DFT results

- N_O with added H near the a-HfO<sub>2</sub>/a-InGa<sub>3</sub>Zn<sub>2</sub>O<sub>8</sub> interface, 6.4 Å into the amorphous InGa3Zn2O8 from interface 1: HSE06 (remark: one site in one model; includes a wider rearrangement of the stack; its depth differs with its charge; not checked against measurements) binding energy of H relative to interstitial H at 4.9 Å into the amorphous InGa<sub>3</sub>Zn<sub>2</sub>O<sub>8</sub>, positive for bound, E<sub>F</sub> at the a-InGa<sub>3</sub>Zn<sub>2</sub>O<sub>8</sub> VBM -0.22 eV